First-principles data

We ran RPBE on the (011) surface of Nd3Cu4Ge4 (space group Immm) and found that its E$_{ads}$(H) from RPBE is -0.14 eV. When a (11$\bar{2}$1) slab of LaPtIn intermetallic (space group P$\bar{6}$2m) is calculated with RPBE, the E$_{ads}$(H) from RPBE is -0.26 eV. We ran RPBE on a (103) slab of Ni2ErSi2 (space group I4/mmm) and found that its E$_{ads}$(H) from RPBE is -0.26 eV, its E$_{ads}$(N) from RPBE is -0.76 eV and its hydrogen adsorption energy minus nitrogen adsorption energy calculated with the RPBE functional is 0.50 eV. We ran RPBE on a (102) slab of zirconium copper silicide ZrCuSi$_2$ (space group P4/nmm) and found that its E$_{ads}$(H) from RPBE is -0.50 eV. When the (101) surface of TiGeSb (space group Pnma) is calculated with RPBE, the E$_{ads}$(H) from RPBE is -0.20 eV, the RPBE adsorption energy of CH$_3$ is 0.72 eV and the RPBE ΔΔE_ads (H − CH$_3$) is -0.92 eV. When a (001) slab of neptunium telluride NpTe$_2$ (space group P4/nmm) is calculated with RPBE, the E$_{ads}$(H) from RPBE is 1.09 eV, the RPBE adsorption energy of CO is -0.38 eV and the RPBE ΔΔE_ads (H − CO) is 1.47 eV. When the (0001) surface of Ni2In3 (space group P-3m1) is calculated with RPBE, the E$_{ads}$(H) from RPBE is -0.01 eV, the RPBE adsorption energy of CO is -0.82 eV and the RPBE ΔΔE_ads (H − CO) is 0.80 eV. When a (001) slab of uranium osmium silicide UOs$_2$Si$_2$ (space group I4/mmm) is calculated with RPBE, the E$_{ads}$(H) from RPBE is -0.05 eV, the E$_{ads}$(N) from RPBE is -1.49 eV and the hydrogen adsorption energy minus nitrogen adsorption energy calculated with the RPBE functional is 1.44 eV. When the (21-1) surface of Pd2CuAg7 (space group Pm) is calculated with RPBE, the E$_{ads}$(H) from RPBE is -0.11 eV. We ran RPBE on a (101) slab of platinum cadmium silicide PtCdSi (space group P4/nmm) and found that its E$_{ads}$(H) from RPBE is -0.15 eV, its RPBE adsorption energy of CO is -0.28 eV and its RPBE ΔΔE_ads (H − CO) is 0.13 eV. We ran RPBE on a (111) slab of UCu$_4$Au intermetallic (space group F$\bar{4}$3m) and found that its E$_{ads}$(H) from RPBE is -0.39 eV, its RPBE adsorption energy of CO is -0.87 eV and its RPBE ΔΔE_ads (H − CO) is 0.48 eV. When a (114) slab of lanthanum gold germanide La$_3$Au$_4$Ge$_4$ (space group Immm) is calculated with RPBE, the E$_{ads}$(H) from RPBE is -0.13 eV. When the (001) surface of NdNi2Sn2 (space group P4/nmm) is calculated with RPBE, the E$_{ads}$(H) from RPBE is -0.04 eV, the RPBE adsorption energy of CH$_3$ is 0.75 eV and the RPBE ΔΔE_ads (H − CH$_3$) is -0.79 eV. We ran RPBE on the (10-10) surface of Nb5Ge3B (space group P63/mcm) and found that its E$_{ads}$(H) from RPBE is -0.75 eV, its RPBE adsorption energy of CH$_3$ is 0.18 eV and its RPBE ΔΔE_ads (H − CH$_3$) is -0.93 eV. When a (010) slab of Cu$_2$Al intermetallic (space group Cmcm) is calculated with RPBE, the E$_{ads}$(H) from RPBE is 0.12 eV, the RPBE adsorption energy of CH$_3$ is 0.84 eV and the RPBE ΔΔE_ads (H − CH$_3$) is -0.71 eV. We ran RPBE on the (101) surface of LaRhSb (space group Pnma) and found that its E$_{ads}$(H) from RPBE is -0.30 eV. When a (10$\bar{1}$0) slab of La$_3$Mg$_3$Ni$_2$Au intermetallic (space group P$\bar{6}$2m) is calculated with RPBE, the E$_{ads}$(H) from RPBE is -0.55 eV, the E$_{ads}$(N) from RPBE is -1.70 eV and the hydrogen adsorption energy minus nitrogen adsorption energy calculated with the RPBE functional is 1.15 eV. When the (001) surface of CrPt5P (space group P4/mmm) is calculated with RPBE, the E$_{ads}$(H) from RPBE is -0.23 eV, the RPBE adsorption energy of CO is -0.96 eV and the RPBE ΔΔE_ads (H − CO) is 0.73 eV. When the (11-21) surface of Pd2Si (space group P-62m) is calculated with RPBE, the E$_{ads}$(H) from RPBE is -0.22 eV, the E$_{ads}$(S) from RPBE is -0.74 eV and the hydrogen adsorption energy minus sulfur adsorption energy calculated with the RPBE functional is 0.52 eV. When a (0001) slab of GdNi$_5$ intermetallic (space group P6/mmm) is calculated with RPBE, the E$_{ads}$(H) from RPBE is -0.76 eV, the E$_{ads}$(N) from RPBE is -0.47 eV and the hydrogen adsorption energy minus nitrogen adsorption energy calculated with the RPBE functional is -0.29 eV. When the W$_3$TcGeAs$_5$(100) surface (space group Cm) is calculated with RPBE, the E$_{ads}$(H) from RPBE is -0.39 eV, the E$_{ads}$(S) from RPBE is -1.17 eV and the hydrogen adsorption energy minus sulfur adsorption energy calculated with the RPBE functional is 0.78 eV. We ran RPBE on a (001) slab of neodymium nickel lead antimonide Nd$_4$Ni$_2$PbSb$_3$ (space group Cmm2) and found that its E$_{ads}$(H) from RPBE is -0.07 eV, its RPBE adsorption energy of CH$_3$ is 1.21 eV and its RPBE ΔΔE_ads (H − CH$_3$) is -1.27 eV. When the Hf$_2$SiAs$_3$(001) surface (space group P$\bar{4}$m2) is calculated with RPBE, the E$_{ads}$(H) from RPBE is -0.20 eV, the RPBE adsorption energy of OH is 0.37 eV and the RPBE ΔΔE_ads (H − OH) is -0.57 eV. We ran RPBE on a (100) slab of PtPb$_2$ intermetallic (space group I4/mcm) and found that its E$_{ads}$(H) from RPBE is 0.09 eV, its RPBE adsorption energy of CO is -0.32 eV and its RPBE ΔΔE_ads (H − CO) is 0.41 eV. When a (11$\bar{2}$1) slab of LaPtTl intermetallic (space group P$\bar{6}$2m) is calculated with RPBE, the E$_{ads}$(H) from RPBE is -0.25 eV.